Simulation summary

At the PBEsol+SOC level, MnIr2Ge (manganese iridium germanide) (Fm-3m, #225) shows a calculated band gap Eg of 0.00 eV.

At the HSE level, body-centered cubic Ag3PO4 shows a calculated band gap Eg of 1.80 eV.

At the HSEsol level, CsRb3Pd2H8 (P-4) shows a calculated band gap Eg of 4.23 eV.

According to PBEsol+DMFT, Ca2CrP3 (calcium chromium phosphide) (P-1, #2) (-1% biaxial strain parallel to (001)) has a calculated band gap Eg of 0.00 eV.